3C-SiC (space group F-43m), B on C's site next to P on Si's site, in its lowest form at each charge by DFT-HSE06 (remark: not checked against measurements) => lowest eigenvalue of the elastic dipole tensor in charge state 0 (positive for lattice expansion) 3.3 eV, intermediate principal elastic dipole component, charge 0 (sign convention: positive = expansive) 3.3 eV, largest principal value of the elastic dipole tensor in charge state 0 (positive for lattice expansion) 3.6 eV
borophosphosilicate glass (Si28B6P4O75, B:P:Si = 3:2:14), reaction P-O + HF → P-F + H-O of one molecule with one P-O bond, at one 1.57 Å bond picked for a low transition state and for a low product, with the attacked P bonded to 4 O, and the leaving O to 1 P and 1 Si at an angle of 151° to the bond, at the transition state by r2SCAN+rVV10 (remark: the glass is a bond-switching model; other bonds change too; the highest of 2 saddles; the H passes by way of another atom; a higher saddle may lie on the way) => QTAIM charge of the attacked P center 3.78 e, leaving O Bader charge -1.51 e, net atomic charge of the molecule's F from Bader analysis -0.81 e, atoms-in-molecules (AIM) net charge of the transferred hydrogen 0.69 e